With a mean-field microkinetic model on r²SCAN+rVV10//rev-vdW-DF2 (worse than guessing on published processes), we obtain for thermal ALD of Al3Sc on Al/Sc-terminated Al3Sc(111) using ScI3, AlCl3 and H2 in sequence (doses: 10 Pa for 2 s then 100 Pa for 10 s then 100 Pa for 10 s, with 5 s purges) (remark: this model missed its lab check; saturation is unsure, as dense layers rebuild the surface; no growth of Al3Sc; that may be false, as this functional puts deposition too far uphill) a net Al deposition per ALD cycle at 300 °C of 0.00 atoms/nm² and a net Sc deposition per ALD cycle at 300 °C of 0.00 atoms/nm².

With a mean-field microkinetic model on r²SCAN+rVV10//rev-vdW-DF2 (worse than guessing on published processes), we obtain for the Co(iPr-DAD)2/Al(CH3)2Cl/H2 thermal ALD process for CoAl on Al/Co-terminated CoAl(110) (doses: 10 Pa for 2 s then 100 Pa for 10 s then 100 Pa for 10 s, with 5 s purges, iPr-dad: 1,4-diisopropyl-1,4-diazabutadiene) (remark: this model missed its lab check; the model has no sink for the precursor's carbon, so any that stays limits growth; the slab's lower magnetic state isn't used; no growth of CoAl; that may be false, as this functional puts deposition too far uphill; not yet steady) a net Al deposition per ALD cycle at 100 °C of 0.00 atoms/nm² and a net Co deposition per ALD cycle at 100 °C of 0.00 atoms/nm².

With a mean-field microkinetic model on RPBE//rev-vdW-DF2 (worse than guessing on published processes), we obtain for the TiAl thermal ALD recipe (substrate: Al-terminated γ-TiAl(110), pulse order: TiBr4, Al(CH3)2Cl, H2) (doses: 10 Pa for 2 s then 100 Pa for 10 s then 100 Pa for 10 s, with 5 s purges) (remark: this model missed its lab check; saturation is unsure, as dense layers rebuild the surface; no growth of TiAl, with solid C favoured; that may be false, as this functional puts deposition too far uphill; the co-reactant alone keeps depositing its own metal; not yet steady) a net Al deposition per ALD cycle at 400 °C of 0.34 atoms/nm² and a net Ti deposition per ALD cycle at 400 °C of 0.00 atoms/nm².

With a mean-field microkinetic model on r²SCAN+rVV10//rev-vdW-DF2 (worse than guessing on published processes), we obtain for the RhH(PF3)4/Al(CH3CH(CH2)CH3)3 thermal ALD process for RhAl on Al/Rh-terminated RhAl(110) (doses: 10 Pa for 2 s then 100 Pa for 10 s, with 5 s purges) (remark: this model missed its lab check; growth from the precursor alone may be false; saturation is unsure, as dense layers rebuild the surface; unlimited, CVD-like growth from an endless supply of gas, off the film's composition, with solid C favoured; the co-reactant alone keeps depositing its own metal; not yet steady) a net Al deposition per ALD cycle at 300 °C of 0.013 atoms/nm² and a net Rh deposition per ALD cycle at 300 °C of 0.31 atoms/nm².

Calculations on thermal ALD of RuAl on Al-terminated RuAl(100) from [RuCl2(CO)3]2, then Al(N(CH3)2)3, then H2 (doses: 10 Pa for 2 s then 100 Pa for 10 s then 100 Pa for 10 s, with 5 s purges) with a mean-field microkinetic model on optB88-vdW//rev-vdW-DF2 (worse than guessing on published processes) (remark: this model missed its lab check; growth from the precursor alone may be false; the model has no sink for the precursor's carbon, so any that stays limits growth; no growth of RuAl, with solid C favoured; that may be false, as this functional puts deposition too far uphill) yield a net Al deposition per ALD cycle at 100 °C of 0.00 atoms/nm², a net Ru deposition per ALD cycle at 100 °C of 0.00 atoms/nm², a net Al deposition per ALD cycle at 200 °C of 0.00 atoms/nm² and a net Ru deposition per ALD cycle at 200 °C of 0.00 atoms/nm².

Calculations on thermal ALD of Al3Ti on Al-terminated Al3Ti(110) from Ti(CH3)2Cp2, then AlI3, then H2 (doses: 10 Pa for 2 s then 100 Pa for 10 s then 100 Pa for 10 s, with 5 s purges) with a mean-field microkinetic model on r²SCAN+rVV10//rev-vdW-DF2 (worse than guessing on published processes) (remark: this model missed its lab check; the model has no sink for the precursor's carbon, so any that stays limits growth; etching, with solid TiC favoured; that may be false, as this functional puts deposition too far uphill) yield a net Al deposition per ALD cycle at 400 °C of -0.63 atoms/nm² and a net Ti deposition per ALD cycle at 400 °C of -0.21 atoms/nm².

With a mean-field microkinetic model on rev-vdW-DF2 (worse than guessing on published processes), we obtain for thermal ALD of CuAl2 on Al-terminated θ-CuAl2(001) from Cu(P(CH3)3)Cp, then Al(CH3)3, then H2 (doses: 10 Pa for 2 s then 100 Pa for 10 s then 100 Pa for 10 s, with 5 s purges) (remark: this model missed its lab check; the precursor already loosens a ligand as it lands; the model has no sink for the precursor's carbon, so any that stays limits growth; saturation is unsure, as dense layers rebuild the surface; self-limited growth, off the film's composition, with solid C favoured) a net Al deposition per ALD cycle at 300 °C of 0.15 atoms/nm² and a net Cu deposition per ALD cycle at 300 °C of 0.33 atoms/nm².

Calculations on thermal ALD of NiAl on Al/Ni-terminated NiAl(110) using NiCl2, AlCl3 and H2 in sequence (doses: 10 Pa for 2 s then 100 Pa for 10 s then 100 Pa for 10 s, with 5 s purges) with a mean-field microkinetic model on optB88-vdW//rev-vdW-DF2 (worse than guessing on published processes) (remark: this model missed its lab check; growth from the precursor alone may be false; self-limited growth, off the film's composition) yield a net Al deposition per ALD cycle at 300 °C of 0.00 atoms/nm², a net Ni deposition per ALD cycle at 300 °C of 4.4 atoms/nm², a net Al deposition per ALD cycle at 400 °C of 0.00 atoms/nm² and a net Ni deposition per ALD cycle at 400 °C of 4.9 atoms/nm².